First-principles data

crystal & symmetry & system & theory & energy of formation [eV] \\
\hline
BiInTe & P21/m & neutral Te vacancy, Te-rich & r2SCAN+rVV10 & 2.15 \\
Ag2HgGeTeSe3 & P1 & neutral Ag vacancy, Ag-rich & r²SCAN & 0.50 \\